Computed values

TaCu$_{4}$Au$_{5}$ in P4/mmm by DFT (r2SCAN) → Bader partial charge averaged over Ta sites 1.17 e, Bader partial charge averaged over Cu sites 0.35 e, Bader partial charge averaged over Au sites -0.51 e
Ni$_{5}$Pt in P4/mmm by DFT (r2SCAN) → Bader partial charge averaged over Ni sites 0.08 e, Bader partial charge averaged over Pt sites -0.39 e